PBEsol+DMFT run on Ru2Pt2NiAl5 (space group P4/mmm), (110) surface, 4.3 Å film finished: largest lasting moment of a d shell in the paramagnet = 0.192 μB, largest instantaneous moment of a d shell = 1.440 μB, mass enhancement of the quasiparticles = 1.190
PBEsol+DMFT run on monoclinic cobalt(II) pyrovanadate (space group C2/m), (010)-oriented surface, 12.7 Å slab finished: largest lasting moment of a d shell in the paramagnet = 2.893 μB, largest instantaneous moment of a d shell = 2.920 μB
PBEsol+DMFT run on tetragonal Rh3Ni (space group I4/mmm), (100)-oriented surface, 3.7 Å slab finished: largest lasting moment of a d shell in the paramagnet = 0.359 μB, largest instantaneous moment of a d shell = 1.319 μB, mass enhancement of the quasiparticles = 1.582
PBEsol+DMFT run on MnCoGe (space group P63/mmc), (10-10) surface, 7.0 Å film finished: largest lasting moment of a d shell in the paramagnet = 2.977 μB, largest instantaneous moment of a d shell = 3.273 μB
PBEsol+DMFT run on tetragonal Zr4PdAu (space group P4/mmm) finished: largest lasting moment of a d shell in the paramagnet = 0.016 μB, largest instantaneous moment of a d shell = 0.784 μB
PBEsol+DMFT run on Ti6CuTe2, (10-10) film, about 12 Å thick (on the ordered crystal's own axes), with V for the outermost Ti finished: largest lasting moment of a d shell in the paramagnet = 2.581 μB, largest instantaneous moment of a d shell = 2.994 μB
PBEsol+DMFT run on Pt2Co4NiIr3Al10 (space group Cm) finished: largest lasting moment of a d shell in the paramagnet = 0.569 μB, largest instantaneous moment of a d shell = 1.402 μB, mass enhancement of the quasiparticles = 1.612
PBEsol+DMFT run on tetragonal Ni9In2Sb (space group P4/mmm) finished: largest lasting moment of a d shell in the paramagnet = 0.199 μB, largest instantaneous moment of a d shell = 1.004 μB
PBEsol+DMFT run on rhombohedral Ta2Cr3Fe (space group R-3m) finished: largest lasting moment of a d shell in the paramagnet = 0.656 μB, largest instantaneous moment of a d shell = 1.965 μB, mass enhancement of the quasiparticles = 1.376
PBEsol+DMFT run on trigonal BaLa2Co (space group P-3m1) finished: largest lasting moment of a d shell in the paramagnet = 0.032 μB, largest instantaneous moment of a d shell = 1.375 μB, mass enhancement of the quasiparticles = 1.023
PBEsol+DMFT run on tetragonal HfCo4As2 (space group P42/mnm) finished: largest lasting moment of a d shell in the paramagnet = 0.321 μB, largest instantaneous moment of a d shell = 1.436 μB, mass enhancement of the quasiparticles = 1.547
PBEsol+DMFT run on Fe3Si (space group Fm-3m) finished: largest lasting moment of a d shell in the paramagnet = 2.303 μB, largest instantaneous moment of a d shell = 2.579 μB